r2SCAN meta-GGA run on Cu (Fm-3m), W-Cl pair (W on Cu's site and Cl on Cu's site), 108-site supercell, 4.55 Å apart, on lattice sites 4.37 Å apart, sharing 2 host neighbours (remark: this method missed its lab check on indium's pairs in Cu and Ag) finished: binding energy (positive if they attract) = 0.099 eV
HSE06+rVV10 on r²SCAN+rVV10 geometries run on isolated Bi atom on substrate-free 1H-MoS₂ single layer with a through-thickness S divacancy, one S atom missing from each face at the same lateral site (remark: the same calculation in r2SCAN+rVV10 missed its lab check) finished: binding energy (at its deepest site, against the free atom, positive if bound) = 3.11 eV, energy relative to the free atom (at the transition state for passing through) = 0.60 eV, energy relative to an adatom on the pristine sheet (at its deepest site) = -2.74 eV, energy relative to an adatom on the pristine sheet (at the transition state for passing through) = 0.97 eV
rev-vdW-DF2 on r²SCAN+rVV10 geometries run on one Mo atom on suspended single-layer 1H-MoSe₂ with two adjacent Se2 double vacancies, each an empty column (remark: the same calculation in r2SCAN+rVV10 missed its lab check) finished: binding energy (at its deepest site, against the free atom, positive if bound) = 5.64 eV, energy relative to the free atom (at the transition state for passing through) = -4.79 eV, energy relative to an adatom on the pristine sheet (at its deepest site) = -4.53 eV, energy relative to an adatom on the pristine sheet (at the transition state for passing through) = -3.67 eV
r2SCAN meta-GGA run on Co (Fm-3m), Mn–Mn solute pair (both atoms on Co lattice sites), 108-site supercell, 4.31 Å apart, on lattice sites 4.30 Å apart, sharing 2 host neighbours, parallel moments (remark: this method missed its lab check on indium's pairs in Cu and Ag; r2SCAN overstates cobalt's moment) finished: binding energy (positive if they attract) = -0.046 eV
rev-vdW-DF2 on r²SCAN+rVV10 geometries run on one Co atom on free-standing monolayer 1T-ZrS2 with one S vacancy in the upper face (remark: the same calculation in r2SCAN+rVV10 missed its lab check) finished: binding energy (at its deepest site, against the free atom, positive if bound) = 5.00 eV, energy relative to the free atom (at the transition state for passing through) = -2.61 eV, energy relative to an adatom on the pristine sheet (at its deepest site) = -0.96 eV, energy relative to an adatom on the pristine sheet (at the transition state for passing through) = 1.43 eV
RPBE on rescaled r²SCAN geometries run on Ir (Fm-3m), Ti_Ir–O_Ir pair (with O off-center), 108-site supercell, 4.56 Å apart, on lattice sites 3.85 Å apart, sharing no host neighbours, O beside 3 Ir (remark: the same calculation in r2SCAN missed its lab check on indium's pairs in Cu and Ag; may include binding to the vacancy beside O; the interaction reaches far, so further shells and periodic images may matter) finished: binding energy (positive if they attract) = -0.151 eV
RPBE on r²SCAN+rVV10 geometries run on one Li atom on free-standing monolayer 1H-MoS2 with three empty S columns about one ring (remark: the same calculation in r2SCAN+rVV10 missed its lab check) finished: binding energy (at its deepest site, against the free atom, positive if bound) = 2.92 eV, energy relative to the free atom (at the transition state for passing through) = -0.19 eV, energy relative to an adatom on the pristine sheet (at its deepest site) = -1.51 eV, energy relative to an adatom on the pristine sheet (at the transition state for passing through) = 1.22 eV
HSE06+rVV10 on r²SCAN+rVV10 geometries run on one Sb atom on a free-standing 1H-MoSe₂ sheet with an O impurity on one Se site of the upper surface (remark: the same calculation in r2SCAN+rVV10 missed its lab check) finished: binding energy (at its deepest site, against the free atom, positive if bound) = 0.50 eV, energy relative to the free atom (at the transition state for passing through) = 3.49 eV, energy relative to an adatom on the pristine sheet (at its deepest site) = -0.15 eV, energy relative to an adatom on the pristine sheet (at the transition state for passing through) = 3.83 eV
RPBE on r²SCAN+rVV10 geometries run on one Co atom on free-standing pristine graphene (remark: the same calculation in r2SCAN+rVV10 missed its lab check) finished: binding energy (at its deepest site, against the free atom, positive if bound) = 0.14 eV, energy relative to the free atom (at the transition state for passing through) = 6.80 eV
RPBE on r²SCAN+rVV10 geometries run on one Ga atom on a free-standing octahedral (1T) PtS₂ monolayer missing one S atom from the upper face and a nearest S atom from the lower face (remark: the same calculation in r2SCAN+rVV10 missed its lab check; the empty opening is metastable) finished: binding energy (at its deepest site, against the free atom, positive if bound) = 2.33 eV, energy relative to the free atom (at the transition state for passing through) = -1.16 eV, energy relative to an adatom on the pristine sheet (at its deepest site) = -1.07 eV, energy relative to an adatom on the pristine sheet (at the transition state for passing through) = 0.10 eV
r²SCAN+rVV10 run on single Ga atom on unsupported 1H-phase WS₂ monolayer with one W atom removed (remark: this method missed its lab check) finished: binding energy (at its deepest site, against the free atom, positive if bound) = 5.23 eV, energy relative to bulk Ga (at its deepest site) = -2.20 eV, energy relative to an adatom on the pristine sheet (at its deepest site) = -4.27 eV
r²SCAN+rVV10 run on In adatom on free-standing graphene with a divacancy having 4 edge C atoms substituted by O (remark: this method missed its lab check) finished: binding energy (at its deepest site, against the free atom, positive if bound) = 1.30 eV, energy relative to the free atom (at the transition state for passing through) = 1.53 eV, energy relative to bulk In (at its deepest site) = 1.35 eV, energy relative to bulk In (at the transition state for passing through) = 4.18 eV, energy relative to an adatom on the pristine sheet (at its deepest site) = -0.36 eV, energy relative to an adatom on the pristine sheet (at the transition state for passing through) = 2.47 eV